Simulation summary

With r²SCAN, we obtain for RuAgSn4 (space group I4/mcm) a formation energy per atom of -0.04 eV/atom. Calculations on Li4TlBiO6 (space group C2) with r²SCAN yield a formation energy per atom of -1.52 eV/atom. With r²SCAN, we obtain for YScIr2Ge4 (space group Immm) a formation energy per atom of -0.83 eV/atom. With r²SCAN, we obtain for Mg3FeRh4 (space group Pmmm) a formation energy per atom of -0.43 eV/atom. Calculations on KLi2SbS4 (space group I-42m) with r²SCAN yield a formation energy per atom of -1.03 eV/atom. With r²SCAN, we obtain for Na3UPu2S6 (space group C2/m) a formation energy per atom of -1.89 eV/atom. With r²SCAN, we obtain for K2YPuO4 (space group P2/m) a formation energy per atom of -2.86 eV/atom. Calculations on Na4MnSn3S8 (space group R-3m) with r²SCAN yield a formation energy per atom of -0.93 eV/atom. Calculations on CmTiO3 (space group Pnma) with r2SCAN+U yield a formation energy per atom of -3.46 eV/atom. Calculations on CuC10N3H9Cl2 (space group C2) with r2SCAN+rVV10 yield a formation energy per atom of -0.13 eV/atom. Calculations on Tl2CuI2F2 (space group P-1) with r2SCAN+U+rVV10 yield a formation energy per atom of -1.20 eV/atom. Calculations on K4Y3BiO8 (space group R-3m) with r²SCAN yield a formation energy per atom of -2.61 eV/atom. Calculations on KPb4O8 (space group Cm) with r²SCAN yield a formation energy per atom of -1.10 eV/atom. With r²SCAN, we obtain for Zn2Ti2SnO7 (space group Cmcm) a formation energy per atom of -2.34 eV/atom. Calculations on BiBO3 (space group P2/c) with r²SCAN yield a formation energy per atom of -1.96 eV/atom. With r2SCAN+rVV10, we obtain for Sb2AsSe2 (space group C2/m) a formation energy per atom of -0.20 eV/atom.